HfCp2Cl adsorbed on Hf/N-terminated HfN(100); RPBE//rev-vdW-DF2 (remark: the same calculation in rev-vdW-DF2 missed its lab check); formation energy (against Hf(s), CH4(g), HCl(g) and H2(g)) 10.13 eV
single-layer SnS-type Sn2SSe with upper Sn/S and lower Sn/Se atoms, optimized after seeding polar displacements; DFT-r2SCAN (remark: not checked against measurements); valence band maximum relative to the vacuum above -4.848 eV; conduction band minimum relative to the vacuum above -3.211 eV
clean amorphous HfO2 after replacing O with 2 F at 0.8 nm⁻², recoil ejection of HfF from the surface, whole-group outward normal kick of HfF (shared ligands counted), surface bonds 5 Hf-O + 1 F-Hf, Hf depth 1.08 Å below the highest atom, 1.19 nm² cell at 0 K; DFT-r2SCAN (remark: a learned potential made the glass); mean length of its Hf-O bonds to the surface (before the kick) 2.11 Å; length of its F-Hf bond to the surface (before the kick) 2.18 Å; Hf-F bond length within the group (before the kick) 2.14 Å; total Bader charge of the group (before the kick) 1.84 e; Bader charge of the kicked Hf (before the kick) 2.60 e; mean Bader charge of the Hf bonded to it (before the kick) 2.68 e
alpha-quartz SiO2 in P3221, Al on Si's site next to Hf on Si's site, charge 0, spin 1/2, about C1 symmetry, nucleus: O with 1 Si at 1.62 Å and 1 Al at 1.73 Å, 2.38 Å from the atom with the most spin; DFT-HSE06 (remark: HSE06, which gave the structure, may spread the hole too far); net p spin on the atom (in its PAW sphere) 0.236 electrons
amorphous In-Ga-O with In:Ga = 1:2, O atom (bonded to 2 In and 1 Ga at 1.84 to 2.27 Å), sample 7, generated by quenching, no defect introduced; HSE06 on r2SCAN geometries (remark: such values missed their lab check; a learned potential made the glass); quadrupole coupling C_Q of ¹⁷O 5.21 MHz
the gas-phase oxidative addition Rh(Me-amd)(CO)2 + CH4 → RhH(Me-amd)(CH3)(CO)2, Me-amd: N,N'-dimethylacetamidinate; PBE0-D3(BJ)//ωB97X-D3(BJ) (remark: the same calculation in ωB97M-V missed its lab check on transition metals' reaction enthalpies); reaction enthalpy at 298 K 104.7 kJ/mol
tetragonal strontium titanium oxide in I4/mcm, tetragonal, Tc_Ti defect, charge +2, spin 1/2, about C1 symmetry, nucleus: O with 1 Tc at 1.88 Å, 1 Ti at 2.10 Å and 2 Sr at 2.75 to 2.76 Å, 1.88 Å from the atom with the most spin; r2SCAN on HSE06 geometries (remark: some of the distortion may be the host's own; in a test radical the isotropic part was over 25% off the all-electron value); isotropic ¹⁷O hyperfine coupling a -10.4 MHz; axial ¹⁷O hyperfine coupling b (A∥ = a + 2b) -15.0 MHz
AlN(0001), with three F for every four top Al atoms, N atom (bonded to H and 2 C, and to Al of the surface; donating 2 H bonds to F) of intact adsorbed HNMe2, coverage 1.00 per nm²; r2SCAN ΔSCF on r2SCAN+rVV10 geometries (remark: its lab check passed, but had no case like this; the slab has an unscreened polarization field; a bond of the surface opens); final-state (screening) part of the N 1s shift (relative to the substrate's own line) 1.00 eV